DFT results

PBEsol run on Ta4VMn5 (P4/mmm, tetragonal) (remark: without LO-TO splitting) finished: highest-frequency Γ mode without LO–TO splitting = 342 cm^-1
r2SCAN run on Cu2Al3 (P-3m1, trigonal), Ag-on-Al substitution (11-fold site), 1 of 18 replaced (remark: doubtful) finished: substitution energy E_sub = -0.1 eV
r2SCAN run on Ca5MgZn2 (Fmmm), neutral Zn interstitial, 32-atom cell finished: DOS near EF (about ±0.4 eV) = 0.859 states/eV per atom
TASK run on Ta2Mo (P-3m1, trigonal), neutral Mo vacancy, 36-site supercell finished: DOS near EF (about ±0.4 eV) = 0.953 states/eV per atom
r2SCAN run on GaAl5P3As3 (Pm, monoclinic), neutral As vacancy (site 1 of 3), pure-element reservoirs, 24-atom supercell finished: formation enthalpy = 4.4 eV
LDA run on Mg5In (C2/m, monoclinic), Zn-on-Mg substitution (site 3 of 3), 1 of 45 replaced (remark: doubtful) finished: DOS near EF (about ±0.4 eV) = 0.397 states/eV per atom
SevenNet-0 (machine-learned potential) run on RuNi4Si10 (C2/m), Pt substituting for Ni (site 2 of 2), 1 in 12 (remark: doubtful: the cells may differ in a second way, such as a distortion that only some of them made, so their differences needn't come from the stated change) finished: substitution energy E_sub = -0.4 eV
optB86b-vdW run on LaAg3Al (I4mm, tetragonal) finished: DOS near EF (about ±0.4 eV) = 0.732 states/eV per atom
HSE06 run on GeSiCSn (Pmc21, orthorhombic) finished: DOS near EF (about ±0.4 eV) = 0.029 states/eV per atom
HSE06 run on Sc2Pd2Sn (P4/mbm, tetragonal), (100) surface, film 3.7 angstroms in thickness (remark: doubtful: it includes the strain energy of another functional's geometry) finished: surface energy γ = 1.4 J/m2
HSEsol run on Au2In2SnBi (Cm, monoclinic) finished: average volume per atom = 25 Å³ per atom
PBEsol run on Hf3NbCN2 (I4mm), O substituting for C, 1 in 5 finished: DOS near EF (about ±0.4 eV) = 0.424 states/eV per atom
PBEsol run on ScTi2Al4 (I4/mmm, tetragonal), Hf-on-Ti substitution, 1 of 8 replaced finished: substitution energy E_sub = 0.3 eV
r²SCAN+D3(BJ) run on Y2O2BrI (P4mm, tetragonal), 2D form, 1-layer-thick film finished: calculated direct gap Eg,dir = 4.478 eV
r2SCAN run on Ba4SrAu (P21/m, monoclinic) finished: unit-cell parameter a = 7.120 Å, unit cell dimension b = 8.736 Å, cell parameter along the c axis = 10.67 Å, crystallographic density Dx = 4.254 g cm⁻³, mean nearest-neighbour distance = 3.444 Å, conventional unit cell angle β = 101.2 °
HSE06 run on Mg6AuGa, (100) film, about 7 Å thick ({110} on the underlying tetragonal axes), with Li for the outermost Mg finished: DOS near EF (about ±0.2 eV) = 0.362 states/eV per atom
HSE03 run on WCoNi2 (I4/mmm, tetragonal), (100) surface, film 7.0 angstroms in thickness (remark: doubtful: the cells may be in different spin or electronic states, so their differences needn't come from the stated change) finished: DOS near EF (about ±0.2 eV) = 0.562 states/eV per atom
WC run on Pb3STeSe (C2, monoclinic) (remark: doubtful: it includes the strain energy of another functional's geometry) finished: ΔE_mix vs. C2/m Pb3SSe2 and C2/m Pb3STe2 = 11.49 meV/atom
GAM run on Mg2Sc2Ir4B (I4/mmm, tetragonal), (101) surface, film 9.4 angstroms in thickness finished: E_vac − EF = 3.9 eV
HSE06 run on Mg6ZnGa2 (P-62m, hexagonal) finished: DOS near EF (about ±0.4 eV) = 0.337 states/eV per atom
HSE06 run on BaIr (P63/mmc, hexagonal), Pd-on-Ir substitution (site 1 of 2), 1 of 16 replaced (remark: doubtful: the cells may differ in a second way, such as a distortion that only some of them made, so their differences needn't come from the stated change) finished: DOS near EF (about ±0.4 eV) = 0.709 states/eV per atom
HSE06 run on Ti6Rh7Al16 (Fm-3m, cubic), Hf-on-Ti substitution, 1 of 6 replaced (remark: doubtful: it includes the strain energy of another functional's geometry) finished: substitution energy E_sub = -0.3 eV
HSE06 run on FrAuI2Cl (I4/mmm, tetragonal), (100) surface, film 16.2 angstroms in thickness finished: mean nearest-neighbour distance = 2.789 Å, height difference between the highest and lowest nuclei in the film = 16.51 Å, minimum interatomic distance = 2.285 Å
PBEsol+D3(BJ) run on HBiSe2O6 (Cmc21, orthorhombic), 2D form, 1-layer-thick film (remark: doubtful: it includes the strain energy of another functional's geometry) finished: formation energy from the elements = -0.8 eV per atom